formula	symmetry	system	method	near-Fermi-level density of states (DOS, window half-width ≈ 0.2 eV) [states/eV per atom]	E(ε) − E(0) [meV/atom]	average in-plane stress (σxx + σyy)/2 (tensile > 0) [GPa]
PtPdSe4	C2/m	-1.5% biaxial strain in the (100) plane	r2SCAN+D3(BJ)	0.294	4.757	-2.534